DFT results

| crystal | space group | system | method | result |
|---|---|---|---|---|
| MnGaSn | I4mm | +1.5% biaxial strain in the (001) plane, other dimensions held | mBEEF | density of states within about 0.4 eV of the Fermi energy 0.552 states/eV per atom; maximum site-projected spin moment 3.914 μ_B |
| ScTiFe<sub>2</sub>Re<sub>2</sub> | Imm2, #44 | - | DFT (LDA) | density of states within about 0.4 eV of the Fermi energy 1.107 states/eV per atom; spin polarisation near the Fermi level -2.04 %; maximum site-projected spin moment 1.427 μ_B |
| Ta<sub>4</sub>Te<sub>5</sub>Se<sub>3</sub> | Cm, #8 | - | optB86b-vdW | density of states within about 0.4 eV of the Fermi energy 0.544 states/eV per atom |
| Tl<sub>4</sub>SiGe<sub>3</sub>P<sub>4</sub> | Cm, #8 | - | DFT-PBEsol | density of states within about 0.4 eV of the Fermi energy 0.066 states/eV per atom; modulus of rigidity (Hill average) 31.87 GPa; VRH-averaged elastic modulus E 80.78 GPa; Poisson's ratio (Voigt–Reuss–Hill average) 0.267; polycrystalline longitudinal sound velocity 3.936 km s⁻¹; transverse elastic wave velocity in the polycrystal 2.218 km s⁻¹ |
| B2 cobalt monosilicide | - | - | DFT-r2SCAN | density of states within about 0.4 eV of the Fermi energy 0.494 states/eV per atom; spin polarisation near the Fermi level -63.29 %; maximum site-projected spin moment 0.967 μ_B |
| Y3NiAl4 | Im-3m | - | DFT (LDA) | density of states within about 0.4 eV of the Fermi energy 0.769 states/eV per atom; highest Γ-point phonon frequency of the simulation cell 319.3 cm⁻¹ |
| TiRhAg<sub>2</sub>Al<sub>8</sub> | P422, #89 | - | r2SCAN+D3(BJ)-ATM | density of states within about 0.4 eV of the Fermi energy 0.418 states/eV per atom |
| TiGaB | P-6m2, #187 | - | DFT-PBEsol | density of states within about 0.4 eV of the Fermi energy 0.224 states/eV per atom; highest Γ-point phonon frequency of the simulation cell 669.3 cm⁻¹ |